We ran HSE06 ΔSCF on r2SCAN geometries on an In atom (with a share of the trapped electrons; neighbours O at 2.12, 2.14 and 2.34 Å; nearest metal Zn at 2.82 Å; 1.46 Å from the defect) at an O vacancy (charge 0; the missing O was bonded to 2 In and 2 Zn; nearest metals In at 1.5 Å, Zn at 2.3 Å, In at 2.3 Å, Zn at 3.3 Å and Ga at 3.4 Å) in low-density amorphous structure of InGaZnO4 at 5.24 grams per cubic centimetre (remark: not checked against measurements; a learned potential made the glass) and found that its indium 3d core-level binding energy minus its mean value in the film without defects is 0.03 eV.